First-principles data

AgAlSnTe4 [I-4] / DFT (r2SCAN) / electronic contribution to the dielectric constant from r2SCAN 9.63
palmierite-type Nb2Ba3O8 / DFT (r2SCAN) / electronic contribution to the dielectric constant from r2SCAN 3.56
Al24Sc7BiN32 [Cmm2, no. 35] / DFT (r2SCAN) / electronic contribution to the dielectric constant from r2SCAN 5.29
paraelectric lithium niobate / DFT (r2SCAN) / electronic contribution to the dielectric constant from r2SCAN 5.73; vs experiment: LiNbO3 (R3c): electronic permittivity = 4.5 (single crystal, at 1060 nm, square of refractive index at 1.06 um)